Computed values

1. Ti2InAl (space group P4/mmm), -0.8% biaxial strain in the (100) plane: DFT (r2SCAN) cell volume per atom 17 Å³ per atom
2. Nb$_{5}$Mo (space group P$\bar{3}$m1, trigonal): DFT (PBEsol) cell volume per atom 17 Å³ per atom
3. NbAg (space group P4/mmm): DFT-LDA cell volume per atom 16 Å³ per atom
4. Ag$_{2}$Sn$_{3}$GeAs$_{6}$ (space group P1, triclinic): HISS cell volume per atom 26 Å³ per atom